First-principles data

InGaZnO4 in a low-density amorphous state at 5.53 g/cm³, Zn atom (neighbours O at 1.92, 1.99, 2.02 and 2.09 Å; nearest metal Ga at 2.84 Å), sample 3, generated by quenching, no defect introduced
functional: HSE06 ΔSCF on r2SCAN geometries
remark: not checked against measurements; a learned potential made the glass
core-electron binding energy shift ΔCEBE of Zn 2p from the Zn mean in the defect-free film: 0.04 eV